According to HSE06 hybrid DFT, the (001) surface of Pd2InSb (space group P21/c) (9.2 Å film) (remark: doubtful: it includes the strain energy of another functional's geometry) has a surface energy of 1.2 J/m2.
According to SOGGA, a monoclinic Al1 As3 In2(100) slab (space group C2, monoclinic) (thickness t = 6.3 Å) (remark: doubtful: it includes the strain energy of another functional's geometry) has a surface energy of 0.7 J/m2.
According to DFT (PBEsol), a monoclinic Au6 Hf2 Ru1(001) slab (space group C2/m, monoclinic) (thickness t = 12.4 Å) has a surface energy of 1.6 J/m2.
At the r2SCAN meta-GGA level, the (010) surface of MnFe2Ni3 (space group Amm2) (5.2 Å film) (remark: doubtful: it includes the strain energy of another functional's geometry) shows a surface energy of 2.2 J/m2.